Simulation summary

* monoclinic HfO2(-111) hydroxylated to 2.3 bridged and 2.3 terminal OH groups/nm², Hf atom (bonded to 4 F, and to 2 O of the surface) of intact adsorbed HfF4, areal coverage of 0.76 per square nanometer: r²SCAN ΔSCF on r²SCAN+rVV10 geometries (remark: not checked against measurements; less sure for a transition metal in a compound) core-level Hf 4f7/2 binding-energy shift (relative to Hf bonded to 4 F in gaseous HfF4) -2.90 eV, initial-state part of the Hf 4f7/2 shift (relative to Hf bonded to 4 F in gaseous HfF4) -1.09 eV, final-state (screening) part of the Hf 4f7/2 shift (relative to Hf bonded to 4 F in gaseous HfF4) -1.81 eV
* silanol-terminated SiO2 (α-cristobalite, (101) face) with 4.9 single ≡Si–OH sites per nm², Hf atom (in C6H15HfO3; bonded to 3 O, and to 2 O of the surface) of the adsorbed product of the step O-H* + Hf(OEt)4 → O-Hf(OEt)3* + EtOH, areal coverage of 0.61 per square nanometer: PBEsol ΔSCF on r²SCAN+rVV10 geometries (remark: not checked against measurements; the product may have lower forms; less sure for a transition metal in a compound) core-level Hf 4f7/2 binding-energy shift (relative to Hf bonded to 4 O in gaseous Hf(OEt)4) 0.34 eV